DFT results

HSE06 predicts that orthorhombic Pca2_1 HfO₂:Y (6.25% of cation sites) with compensating vacancies on 1.56% and additional uncompensated vacancies on 3.12% of the O sites (stress-free, one quasi-random Hf30Y2O61 cell) (remark: not checked against measurements; an electronic state is unsure) has a mean static dielectric constant at fixed strain of 20.8, a mean electronic dielectric constant of 4.70, an ε_11^S (static, a = long axis) of 18.5, a constant-strain static dielectric constant, b-axis component of 22.0 and a static dielectric constant along the polar c axis at fixed strain of 21.8.
optB88-vdW//rev-vdW-DF2 gives MoOCl adsorbed on Mo/Si-terminated tetragonal MoSi2(110) (remark: the same calculation in rev-vdW-DF2 missed its lab check on binding energies) a ΔG of adsorption at 200 °C and a pressure of 10 Pa, harmonic adsorbate model of -3.88 eV, a ΔG of adsorption at 300 °C and a pressure of 10 Pa, harmonic adsorbate model of -3.59 eV and a ΔG of adsorption at 400 °C and a pressure of 10 Pa, harmonic adsorbate model of -3.29 eV.
r²SCAN+rVV10 gives the etch step (*O)2SiCl2 + HF(g) → (*O)SiCl2F + *OH (HF breaking the Si-O back bond; once the site has reacted with 1 HCl) on α-cristobalite SiO₂(101) surface with 4.9 single silanols/nm² (1.63 nm² cell) (remark: this method missed its lab check on barriers) a barrier height ΔE‡ above the adsorbed pre-reaction complex of 1.64 eV, a ΔE‡ measured from the separated reactants of 1.00 eV and a reverse activation energy of 1.05 eV.
rev-vdW-DF2 on r²SCAN+rVV10 geometries gives the reaction Si-C + HCl → Si-Cl + H-C of one molecule with one Si-C bond in hydrogenated amorphous silicon carbon nitride (SiCN:H) with 39 at.% H (model composition Si₃₆N₂₂C₂₈H₅₄) (at one 1.89 Å bond picked for a low transition state and for a low product, with the attacked Si bonded to 1 H, 1 N and 2 C, and the leaving C to 1 H and 3 Si at angles of 90°, 110° and 146° to the bond) (remark: not checked against measurements; the glass is a bond-switching model) a pre-reactive complex energy relative to the separated reactants (free molecule and empty glass) of -0.45 eV.
LDA predicts that strontium-doped tetragonal Hf₀.₅Zr₀.₅O₂ (space group P42/nmc) with Sr on 3.12% of its cation sites and compensating vacancies on 1.56% of its O sites (clamped to the polar phase's (111) plane at +1% biaxial strain, in its own lowest orientation, one quasi-random Zr16Hf15SrO63 cell) (remark: the same calculation in r2SCAN+rVV10 missed its lab check; the tetragonal cell is distorted, and is tetragonal only on average) has a mean static dielectric constant at fixed strain of 42.5, a static permittivity normal to the film at fixed strain, with its fourfold axis at about 55° to the film's normal of 34.1, a smallest principal component of the clamped static dielectric tensor of 21.7, a middle principal static relative permittivity at fixed strain of 42.2 and a greatest principal value of the static relative permittivity tensor at zero strain change of 63.5.
r2SCAN predicts that an additional C atom in a-Ta₃₆Si₁₄N₅₀ (mean over cells, without zero-point energy) (remark: not checked against measurements; for H in metallic glasses such barriers are mostly above the measured ones; a learned potential made the glass) has an activation energy of permeation (per atom, from diamond) of 2.99 eV.
scalar-relativistic r²SCAN predicts that an isolated pair of neutral Mg and Ti atoms (lowest electronic state found, spin-unrestricted) has a ⟨S²⟩(R = 1.6 Å) of 6.19, a ⟨S²⟩(R = 1.8 Å) of 6.23, a ⟨S²⟩(R = 2 Å) of 6.03, a ⟨S²⟩(R = 2.2 Å) of 6.01, a ⟨S²⟩(R = 2.4 Å) of 6.01 and a ⟨S²⟩(R = 2.6 Å) of 6.02.
PBEsol predicts that Al at the (11-24)[1-100] symmetric tilt grain boundary in hcp Ru (1.55 solute atoms per nm²) (remark: the same calculation in r2SCAN missed its lab check) has a minimum segregation energy over all sites, relative to the most stable bulk Ru site (negative if bound) of -0.59 eV.
ωB97X-D3(BJ) predicts that the gas-phase oxidative addition Ru(CH2CHCHCH2)(CO)2 + SiH2Cl2 → RuH(CH2CHCHCH2)(SiHCl2)(CO)2 has a Hirshfeld partial charge on the Ru atom of the first reactant of 0.31 e, a Si–H bond length (reacting bond, second reactant) of 1.47 Å, a Mayer bond order of the reacting Si-H bond in the second reactant of 0.94 and a charge on the silicon centre in the second reactant by Hirshfeld partitioning of 0.35 e.
r2SCAN predicts that the complex formed by a Mg substitutional on Ga and an O monovacancy in β-gallia in C2/m, #12 (in its lowest form at each charge) (remark: not checked against measurements) has a trace of the relaxation volume tensor for q = -1, E_F at the VBM of -0.3 Å^3, a charge-state -1 relaxation volume, Fermi level pinned to the conduction band edge of -7.6 Å^3, a strain derivative of the defect formation energy, dE_f/dε, for biaxial tension in the (001) plane, q = -1, E_F at the VBM of 50 meV/% and a dE^f/dε under [100] uniaxial tension, charge state -1, E_F = E_V of -44 meV/%.
ωB97M-V//ωB97X-D3(BJ) gives the gas-phase ion-pair formation e⁻ + Ru(allyl)I → RuI⁻ + allyl⁺ + e⁻ (remark: not checked against measurements) a 0 K thermochemical limit for the reaction of 9.49 eV.
harmonic transition-state theory on optB88-vdW//rev-vdW-DF2 predicts that the reaction SiHCl2* → SiCl2* + H* on Rh(111) (remark: the same calculation in rev-vdW-DF2 missed its lab check on barriers; the saddle is mainly another motion than the bond's breaking) has a log10 of the rate constant of the forward reaction in s⁻¹ at 200 °C of 10.8, a log10 of the rate constant of the forward reaction in s⁻¹ at 300 °C of 11.1, a log10 of the rate constant of the forward reaction in s⁻¹ at 400 °C of 11.4 and a base-10 logarithm of the per-site reverse rate constant in s⁻¹ at 300 °C and unit coverages of 4.7.
PBE0-D3(BJ) on a saddle from the learned potential OrbMol-v2 gives the gas-phase insertion MoO2I2 + SiH2 → MoO2(SiH2I)I (remark: not checked against measurements; DFT didn't confirm this saddle) a saddle-point electronic energy relative to the reactant asymptote on the singlet PES (step 2 of 2) of -201.5 kJ/mol.
transition-state theory on rev-vdW-DF2//r²SCAN+rVV10 predicts that the reaction C4H7O2* + H* → C3H8 + CO2* at a full inhibitor layer of butanoic acid (bound by nPrCOOH + OH* → C4H7O2* + H2O; 5.0 per nm²) on amorphous HfO2 with 6.7 OH per nm² (1.19 nm² cell) (remark: r2SCAN+rVV10 missed its lab check on layers' densities and losses; a product that is written as adsorbed lies loose; one patch of a glass that a learned potential made; other bonds change too; the loss may only thin the layer; with estimated vibrations) has a log10 of the net rate per site in s⁻¹ at 150 °C, ignoring competing reactions of -20.9, a log10 of the net rate per site in s⁻¹ at 250 °C, ignoring competing reactions of -14.3, a log10 of the net rate per site in s⁻¹ at 350 °C, ignoring competing reactions of -9.9 and a log10 of the net rate per site in s⁻¹ at 450 °C, ignoring competing reactions of -6.6.
ωB97M-V//ωB97X-D3(BJ) predicts that the exchange reaction NbCl₅(g) + AlH₃(g) → NbHCl₄(g) + AlH₂Cl(g) (remark: not checked against measurements) has a 298 K enthalpy of the transition structure for elementary step 2 of 2 on the singlet PES relative to infinitely separated reactants of -106.5 kJ/mol.
LAK on r²SCAN geometries gives an O atom (bonded to 1 Ga and 3 Zn at 1.92 to 2.06 Å) in amorphous InGaZnO4 (cooled at 270 K/ps) (defect-free, quenched sample 1) (remark: such values missed their lab check; a learned potential made the glass) a ¹⁷O quadrupole coupling constant (C_Q) of -3.02 MHz.
optB88-vdW//rev-vdW-DF2 predicts that the reaction CoCp(CO)2* + H* → Co(CO)2* + CpH* on Co/Si-terminated CoSi2(110) (remark: this method puts whole depositions too far uphill) has a reaction energy at infinite separation of the adsorbed species of -0.82 eV.
r²SCAN+rVV10 gives P substituting for Sc at the coincidence interface of Al3Sc(111) with two sheets of graphene (substituting on the most compressed Sc site, one solute atom per 0.87 nm², matched at 3:16 surface cells, rotated by 30°, graphene strained by 1.8% and 1.8%) (remark: not checked against measurements; an idealized interface, with no sites tried inside the graphene; the solute relaxes over 1 Å off that site) a ΔE_seg from a substitutional site in bulk Al₃Sc (negative = attractive) of -0.64 eV.
r²SCAN-D4//ωB97X-D3(BJ) predicts that the gas-phase EI fragmentation SiHClI + e⁻ → [SiHI]⁺ + Cl + 2e⁻ (remark: not checked against measurements) has a 0 K thermochemical limit for the reaction of 12.16 eV.
PBE0-D3(BJ)/SMD//B3LYP-D4 predicts that the aqueous cleavage of the Al-O bond of Al(OH)2(H2O)-OSi(OH)3 (a cluster model of a silicate of Al) by two HF (3 further explicit waters, etchant at 1 mol/L, its parts already together, a path on which the metal first binds the new group) (remark: this method missed its lab check; the change with temperature is unreliable; the metal has fewer neighbors than in many solids, so may react far more easily than its film; the metal may hold too few waters; ωB97M-V's barriers on metals are below measured ones; forms with a further bridge, which can be much lower, were left out) has a decadic logarithm of the Eyring–Polanyi rate per bond in s⁻¹ at 80 °C with the pre-formed etchant complex at 1 mol dm⁻³ of 6.9.
r2SCAN gives a Zn atom (bonded to 3 O; 3.35 Å from the defect) at interstitial H (charge +1; as a hydroxyl; nearest metals Zn at 2.4 Å, Zn at 2.6 Å, Zn at 2.6 Å, In at 2.7 Å and In at 2.8 Å) in a-In-Zn-O (cation ratio In:Zn = 1:2) (remark: not checked against measurements; a learned potential made the glass; without the cell's charged background, about 0.2 eV higher per unit of positive charge; with the core hole its sign may differ) an initial-state Zn 1s binding energy relative to the average for zinc in the defect-free film of 0.79 eV and an initial-state Zn 1s core-level binding energy shift relative to the same atom in the defect-free structure of 0.03 eV.
r²SCAN-D4//PBE0-D3(BJ) predicts that the gas-phase reaction Al(N(CH3)2)2Br → Al(N(CH3)2)2 + Br (remark: not checked against measurements) has an enthalpy change for the reaction at 298 K of 429.6 kJ/mol.
LAK predicts that Ir₃ZrB₄ in P6₃/m, #176 (r2SCAN structure) has a ρ₀λ product along a (constant mean free path approximation) of 28.4 ×10⁻¹⁶ Ω m², a ρ₀λ product along c (constant mean free path approximation) of 11.7 ×10⁻¹⁶ Ω m² and a resistivity-mean free path product ρλ in the constant-λ approximation (from the orientationally averaged conductivity) of 19.2 ×10⁻¹⁶ Ω m².
ωB97X-D3(BJ) predicts that gaseous WF5(OEt)⁺ (doublet, cation of: ethoxopentafluorotungsten) (remark: the ion is at best metastable) has a Hirshfeld charge of the tungsten atom of 1.08 e, a least positive fluorine partial atomic charge (Hirshfeld) of -0.13 e, a most positive Hirshfeld charge on a single F atom of -0.07 e, a Hirshfeld charge on the ethoxy ligand of 0.45 e, a W Hirshfeld spin population of 0.01 and a minimum Hirshfeld atomic spin population ρ_s(F) of 0.00.
r²SCAN+rVV10 gives a C atom (bonded to 3 H and Al; one of 2 alike) of intact adsorbed AlMe2Cl on silicon (100) surface (2×1) whose dimers each carry one hydrogen atom and one NH₂ group, with all the groups on the same side of the row (coverage 0.85 per nm²) a distance from C to its nearest bonded H neighbour of 1.09 Å, a longest C-H bond distance of 1.10 Å, a r(C-Al) of 1.96 Å and a height above the topmost non-hydrogen atom of the adsorbate-free surface of 2.8 Å.
LDA gives rutile-structured TiO₂ ((110) film strained 50% of the way to the lattice of RhO2, space group Cmm2, the ideal rutile cell's axes a ≤ b, single domain at 0 K and fixed strain) (remark: the same calculation in r2SCAN+rVV10 missed its lab check; functionals disagree on how polar it is; the cell is polar, so this may be a frozen ferroelectric's response; its symmetry isn't settled; undoped rutile TiO2 comes out much too soft) a smallest eigenvalue of the static dielectric tensor of 205, a second-largest principal static dielectric constant of 456 and a largest principal static dielectric constant of 6940.
PBEsol gives a F substitutional on Sb in cubic gallium(III) antimonide (neutral, F relaxed off the site, like an interstitial beside a vacancy) (remark: from a small supercell, whose images affect the defect strongly) a distance r(F–Ga) to the 2 nearest Ga atoms adjacent to F or to its site before relaxation of 2.06 Å, a fluorine–gallium separation (3rd closest Ga atom neighbouring F or its initial position) of 3.16 Å and a F–Ga distance (4th nearest Ga among the neighbors of F and of its original site) of 3.18 Å.
LAK on r²SCAN geometries gives an O atom (bonded to 1 In and 3 Zn at 1.97 to 2.06 Å) in a-In-Zn-O (cation ratio In:Zn = 2:1) (defect-free, quenched sample 1) (remark: such values missed their lab check; a learned potential made the glass; the sign means little, as η is near 1) a ¹⁷O quadrupole coupling constant (C_Q) of 0.83 MHz.
ωB97M(2)//PBE0-D3(BJ) predicts that the gas-phase reaction In(OtBu) → In(OH) + Me2C=CH2 (remark: not checked against measurements) has a ΔH(298 K) of reaction of 62.6 kJ/mol.
transition-state theory on rev-vdW-DF2//r²SCAN+rVV10 (no better than guessing on published processes) gives the initial uptake of MoCl5 after the inhibitor aniline (100 Pa; a layer with a one-molecule gap in each cell wherever it stays) on bare TiSi₂(001) (C54 phase) vs OH-terminated amorphous SiO₂ (4.1 groups/nm²) (precursor at 10 Pa) (remark: this method missed its lab check on sticking probabilities; first steps on ideal surfaces, not a film's selectivity; one patch of a glass that a learned potential made; the limits are for a further step that takes 1 s or no time; the slab has a lower form; this approach missed its lab check on selectivity; uptake on SiO2 may be too low; uptake on TiSi2(001) is rough) a lower limit of log10 of the uptake rate on TiSi₂(001) over that on SiO₂ at 400 °C of 0.7, a lower limit of log10 of the uptake rate on TiSi₂(001) over that on SiO₂ at 550 °C of -1.8, an upper bound on log10(r_TiSi₂(001)/r_SiO₂) at 400 °C of 2.5 and an upper bound on log10(r_TiSi₂(001)/r_SiO₂) at 550 °C of 2.8.
r²SCAN+rVV10 predicts that Fe:HfO₂ in the antipolar Pbca phase, 18.8 cation% Fe, with compensating V_O on 4.69% of O sites (stress-free, one quasi-random Hf26Fe6O61 cell) (remark: not checked against measurements) has an energy difference from the polar Pca2_1 phase, E − E(Pca2_1) of -9.6 meV per formula unit.
r²SCAN+rVV10 predicts that the Ruddlesden-Popper phase Sr₂TiO₄ with 2 Zr substituted for Ti in a cell of 4 formula units (lowest arrangement found, stress-free, space group P21/c) (remark: not checked against measurements) has a computed bandgap of 3.00 eV.